Computed values

double perovskite O₆ScSr₂Ta (P2₁/c), gap: HSE06, wavelength: 1460, pitch: 656, height: 1168 | r²SCAN with the gap of HSE06, with independent particles | real part of the film's complex refractive index at 1460 nm: 2.01 | optical constant k of the film at 1460 nm: 0.00